First-principles data

Crystal	Space group	Functional	Result
ordered Cs₀.₅Rb₀.₅CaF₃	Fm3̄m, #225	r2SCAN+rVV10	crystallographic density D_x 3.86 g cm⁻³; decomposition energy (negative if stable) 3 meV atom⁻¹; cohesive energy (E_coh) 4.91 eV/atom
Lu-Au compound LuAu	Cmcm, #63	r2SCAN meta-GGA	crystallographic density D_x 13.90 g cm⁻³; cohesive energy (E_coh) 4.81 eV/atom; N(E_F) 0.677 per eV per atom
Ti2ReIr	Fm-3m	r2SCAN meta-GGA	crystallographic density D_x 13.30 g cm⁻³; decomposition energy (negative if stable) -98 meV atom⁻¹; cohesive energy (E_coh) 6.85 eV/atom; N(E_F) 0.18 per eV per atom
tin fluoride SnF₃	R3̄, #148	r2SCAN+rVV10	crystallographic density D_x 4.62 g cm⁻³; decomposition energy (negative if stable) 37 meV atom⁻¹; cohesive energy (E_coh) 4.14 eV/atom
NaBiF4	P4/mmm	r2SCAN meta-GGA	crystallographic density D_x 6.01 g cm⁻³; cohesive energy (E_coh) 3.89 eV/atom
Cs₂GeOSe₂	C2/m, #12	r2SCAN+rVV10	crystallographic density D_x 4.28 g cm⁻³; decomposition energy (negative if stable) 25 meV atom⁻¹; cohesive energy (E_coh) 3.69 eV/atom
potassium thallium indium telluride K₂TlInTe₄	I4̄2m, #121	DFT (PBEsol)	crystallographic density D_x 5.63 g cm⁻³
GaSi₂P	R3m, #160	r2SCAN meta-GGA	crystallographic density D_x 3.20 g cm⁻³; cohesive energy (E_coh) 3.87 eV/atom; N(E_F) 0.259 per eV per atom